First-principles data

compound	symmetry	system	theory	remark	principal ¹⁷⁷Hf hyperfine value (smallest in size) [MHz]	principal ¹⁷⁷Hf hyperfine value (middle in size) [MHz]	principal ¹⁷⁷Hf hyperfine value (largest in size) [MHz]
monoclinic HfO2	P21/c	interstitial Rh, charge 0, spin 1/2, about C1 symmetry, nucleus: Hf with 7 O at 2.04 to 2.35 Å, 2.9 Å from the atom with the most spin	HSE06	hardly checked against measurements for such a metal; this charge is never the stable one; the isotropic part lacks core polarization	-4.01	-4.32	-4.89
HfO4Si	I41/amd, No. 141	vacancy–Si complex (V_Hf–Si_Hf), charge -1, spin 1/2, about C1 symmetry, nucleus: Hf with 8 O at 2.08 to 2.30 Å, 4.24 Å from the atom with the most spin	HSE06	the isotropic part lacks core polarization	-1.09	-1.45	-1.54
theta-Al2O3	C2/m	Hf on Al's site next to interstitial H, charge -1, spin 1/2, on the Al site with 6 O at a mean 1.93 Å, about Cs symmetry, nucleus: Hf with 1 H at 1.96 Å and 6 O at 2.03 to 2.30 Å, part of the defect and with the most spin	HSE06	hardly checked against measurements for such a metal; the orbital term is left out, and may be large; the isotropic part lacks core polarization	69.2	95.6	118
wurtzite AlN	P63mc	Hf on Al's site next to Ti on Al's site, charge 0, spin 1, about C1 symmetry, nucleus: Hf with 4 N at 2.02 to 2.09 Å, part of the defect, 2.91 Å from the atom with the most spin	HSE06	hardly checked against measurements for such a metal; the isotropic part lacks core polarization	9.44	13.4	44.4
HfO4Zr	Pc, No. 7	Ta–Sr complex (Ta_Hf–Sr_Hf), polar orthorhombic phase, Hf and Zr in alternate (001) planes, charge 0, spin 1/2, about C1 symmetry, nucleus: Hf with 7 O at 2.03 to 2.26 Å, 2.08 Å from the atom with the most spin	HSE06	this charge is never the stable one; the isotropic part lacks core polarization	-24.2	-25.8	-27.5